We ran HSE06 on r²SCAN geometries on cubic SrTiO3 (Pm-3m) with La on 6.25% of the Sr sites (1.0×10²¹ cm⁻³) (periodic array of neutral dopants, at the undoped r2SCAN lattice, no spin-orbit coupling) (remark: not checked against measurements; forms that distort the whole host were lower) and found that its free-electron density normalized to the dopant density (n/N_dop) is 1. We ran TASK on r²SCAN geometries on Hf-doped GaN (P63mc, 6.25% of Ga sites substituted, 2.7×10²¹ cm⁻³) (without spin-orbit coupling, periodic arrangement of neutral dopant atoms, undoped bulk r2SCAN cell dimensions) (remark: not checked against measurements) and found that its free-electron density normalized to the dopant density (n/N_dop) is 1.